{"formula": "Li₃O₂F", "sg": "No. 167", "xc": "rev-vdW-DF2", "magnetic moment per atom [μ_B/atom]": 0.00}
{"formula": "Ir₂Rh", "sg": "No. 71", "xc": "HSE06", "cell volume per atom [Å^3/atom]": 13.8}
{"formula": "TaBO₄ (tantalum borate)", "sg": "No. 141", "xc": "a learned potential, Reuss's bound at 300 K, on a structure that the potential relaxed and DFT didn't", "Reuss-averaged bulk modulus BR at 300 K (ML potential) [GPa]": 294.2}
{"formula": "HfMgS₃", "sg": "No. 161", "case": "temperature: 300", "xc": "Boltzmann equation in r2SCAN", "Tr(κL)/3 at 300 K from DFT (r2SCAN) and the Boltzmann transport equation [W m⁻¹ K⁻¹]": 3.63, "r2SCAN phonon thermal conductivity κph in the direction of poorest heat conduction at 300 K [W m⁻¹ K⁻¹]": 3.30, "max/min LTC anisotropy at 300 K (DFT-r2SCAN + BTE)": 1.33, "average frequency-normalised phonon linewidth at 300 K (Boltzmann transport, r2SCAN) [%]": 2.49, "relative coherence contribution to the lattice thermal conductivity at 300 K (BTE, r2SCAN) [%]": 6.36}
{"formula": "Be₅Cu₅Pd₂", "sg": "No. 129", "case": "wavelength: 532, thickness: 10", "xc": "PBEsol", "lowest principal plasma energy [eV]": 7.30, "intermediate principal plasma energy normalized to the largest": 1, "spectral reflectance at 532 nm [%]": 75, "localized surface plasmon resonance quality factor −ε1/ε2 at 532 nm": 1.85, "L* value": 91, "color coordinate a*": 1}
{"formula": "Hg₂GeS₂", "sg": "No. 115", "xc": "r2SCAN+rVV10", "remark": "with spin-orbit coupling", "energy relative to competing phases [meV per atom]": 88}
{"formula": "Sn₂LiKTe₃", "sg": "No. 186", "xc": "r2SCANh", "theoretical Eg^dir [eV]": 1.65, "theoretical band gap with SOC [eV]": 1.30, "ρ [g/cm3]": 4.88, "energy relative to competing phases [meV per atom]": 42}
{"formula": "TlPb6BiNiSi6O21", "sg": "R3c", "case": "temperature: 200", "xc": "r²SCAN", "remark": "without scattering by spins", "r2SCAN-BTE phonon thermal conductivity at 200 K, maximised over all directions [W m⁻¹ K⁻¹]": 1.00, "κL (avg., isotopically pure, 200 K, r2SCAN-BTE) [W m⁻¹ K⁻¹]": 0.77, "aa component of the lattice thermal conductivity tensor at 200 K (BTE with r2SCAN force constants) [W m⁻¹ K⁻¹]": 0.66, "r2SCAN lattice thermal conductivity κL in the b direction at 200 K from the phonon Boltzmann equation [W m⁻¹ K⁻¹]": 0.66, "κL along c at 200 K (r2SCAN-BTE) [W m⁻¹ K⁻¹]": 1.00}
{"formula": "Be₅PoTe₄", "sg": "No. 82", "xc": "r2SCAN+rVV10", "ρ [g/cm3]": 5.55, "energy relative to competing phases [meV per atom]": 2, "cohesive energy of the solid [eV per atom]": 3.58}
{"formula": "CdHg₆", "sg": "No. 148", "xc": "LDA", "cell volume per atom [Å^3/atom]": 22.2}
{"formula": "LiIr2Ga2Sn", "sg": "P63/mmc", "xc": "Meep, on r2SCAN", "contrast for dense lines and spaces on the mask [%]": 97.0, "two-pitch best-focus delta of the mask [nm]": 6.0}
{"formula": "NaCl-type magnesium telluride", "xc": "r2SCAN+rVV10", "ρ [g/cm3]": 4.85, "energy relative to competing phases [meV per atom]": 36, "cohesive energy of the solid [eV per atom]": 3.15, "measured": "MgTe (phase not stated): cohesive energy 132 kcal/mol (four-coordinate structure); MgTe (wurtzite, P63mc): density 3.85 g/cm³"}
{"formula": "Hf5Ge3C", "sg": "P63/mcm", "xc": "r²SCAN", "shear modulus μ [GPa]": 99, "modulus of elasticity [GPa]": 245}
{"formula": "VTiSi₄", "sg": "No. 22", "xc": "r²SCAN", "shear modulus μ [GPa]": 134, "modulus of elasticity [GPa]": 317}
{"formula": "Hg₄As₃P₅", "sg": "No. 1", "case": "temperature: 600, bands: hse06, carriers: holes, doping: 19", "xc": "AMSET without the carriers' screening of phonons (r2SCAN's bands fitted to HSE06's, with spin-orbit coupling)", "AMSET-predicted Seebeck coefficient α at nh = 10¹⁹ cm⁻³ and T = 600 K [uV/K]": 417, "peak thermoelectric power factor (PF) for holes calculated with AMSET at 600 K [μW/(cm K²)]": 25.3, "maximum p-type power factor along the best axis at 600 K from AMSET [μW/(cm K²)]": 34.4, "p-type power factor anisotropy at 600 K (AMSET, best-axis peak over worst-axis value at the same doping)": 1.7, "ZT_max (p-type, T = 600 K, κph assumed)": 0.94}
{"formula": "InIr₅Lu₂B₂", "sg": "No. 127", "xc": "Meep, on r2SCAN", "contrast for dense lines and spaces on the mask [%]": 97.3, "two-pitch best-focus delta of the mask [nm]": 5.7}
{"formula": "Bi2O3", "sg": "I-43d", "xc": "r²SCAN", "ρ [g/cm3]": 7.08, "energy relative to competing phases [meV per atom]": 161, "cohesive energy of the solid [eV per atom]": 3.74, "measured": "Bi2O3 (monoclinic, P21/c): cohesive energy 3.573 eV per atom (0 K); Bi2O3 (α, P21/c): density 9.4 g/cm³ (X-ray density)"}
{"formula": "Mo₂BaO₆", "sg": "No. 225", "case": "spin-orbit: if heavy", "xc": "r²SCAN", "r2SCAN resistivity of a square wire of width 8 nm at 300 K, including any spin-orbit correction [μΩ·cm]": 19.1}
{"formula": "Ti₃Mg₂O₈(011) surface", "sg": "No. 2", "xc": "r²SCAN", "γ_surf [J/m^2]": 1.16}
{"formula": "La3ThSi8", "sg": "C222", "xc": "r²SCAN", "theoretical VBM–CBM gap [eV]": 0.00}
{"formula": "Y2CF2", "sg": "P63mc", "xc": "r²SCAN", "ΔEf [eV per atom]": -2.68}
{"formula": "LiAs₃O₈", "sg": "No. 65", "xc": "r²SCAN", "bulk modulus [GPa]": 183}
{"formula": "Cu₂AgLaCa₂O₆", "sg": "No. 123", "xc": "r²SCAN", "cell volume per atom [Å^3/atom]": 12.9}
{"formula": "(SF₃)(BF₄) (trifluorosulfonium tetrafluoroborate)", "sg": "No. 11", "case": "(101̄) face", "xc": "r2SCAN+rVV10", "γ_surf [J/m^2]": 0.11}